Simulation summary

InBN<sub>2</sub> (110) (space group I-42d, tetragonal), 7.9 Å thick film by DFT-LDA (remark: doubtful: it includes the strain energy of another functional's geometry) → surface energy 1.55 J/m2